{"formula": "TiMnRuAl", "sg": "F-43m", "case": "(110) surface plane, slab thickness = 6.3 Å", "xc": "PET-OMat-S (machine-learned potential)", "E_surf [J/m2]": 2.12}
{"formula": "Fe10CoPd", "sg": "C2/m", "xc": "HSE06 hybrid DFT", "enthalpy of formation [eV atom⁻¹]": -0.14}
{"formula": "Ti3PtSi4", "sg": "Pm", "case": "W-on-Ti substitution (W_Ti) (site 3 of 3), on 1 of 12 sublattice sites", "xc": "HSE06 hybrid DFT", "density of states within about 0.4 eV of the Fermi energy [states/eV per atom]": 0.395}
{"formula": "TiCoGe2", "sg": "P4/nmm", "xc": "PBEsol+DMFT", "maximum long-time d-shell magnetic moment in the paramagnetic phase [μB]": 0.148, "maximum short-time (τ = 0) d-shell moment [μB]": 1.623, "effective mass enhancement": 1.252}
{"formula": "SiSb2Te4", "sg": "R-3m", "xc": "optPBE-vdW", "directionally averaged hole effective mass (harmonic mean) [mₑ]": 0.093, "isotropic shear modulus μ (Hill approximation) [GPa]": 18.95, "Hill-averaged Young's modulus [GPa]": 46.21, "C11 [GPa]": 72.03, "C12 [GPa]": 15.39}
{"formula": "Al5As3Sb2", "sg": "R3m", "case": "Ge substituting for As (site 1 of 3), 1 in 21", "xc": "DFT-LDA", "remark": "doubtful: it includes the strain energy of another functional's geometry", "substitutional energy [eV]": 1.17}
{"formula": "cubic dimagnesium germanide", "case": "(110) surface plane, slab thickness = 6.7 Å", "xc": "HISS", "remark": "doubtful: it includes the strain energy of another functional's geometry", "E_surf [J/m2]": 0.93}
{"formula": "Bi2Sb4Se3Te6", "sg": "Cm", "xc": "rVV10", "enthalpy of formation [eV atom⁻¹]": -0.22}
{"formula": "LuLi4Ag", "sg": "P6/mmm", "xc": "PET-OMAD-S (machine-learned potential)", "enthalpy of formation [eV atom⁻¹]": 0.04}
{"formula": "Sr3PtAlIn2Sn2", "sg": "Amm2", "xc": "MACE-MPA-0 (machine-learned potential)", "volume per atom [Å³/atom]": 27.5}
{"formula": "Ba3SSe2", "sg": "P-3m1", "case": "neutral Se vacancy defect (Vac_Se), calculated in a cell of 24 atoms", "xc": "CAM-B3LYP", "remark": "doubtful: the moment doesn't fit the electron count, so bands are partly filled on this k-mesh", "theoretical widest band gap in the vicinity of the Fermi level [eV]": 1.976, "theoretical electronic gap between occupied and empty levels [eV]": 0.000, "net μ_spin per cell [μB]": 1.5, "largest on-site spin moment [μB]": 0.018}
{"formula": "ordered CdS0.8Se0.2", "sg": "I-4", "case": "neutral Cd vacancy defect (Vac_Cd) (next to 4 S), 30-atom supercell, referenced to the pure elements", "xc": "MACE-MPA-0 (machine-learned potential)", "formation energy [eV]": 2.62}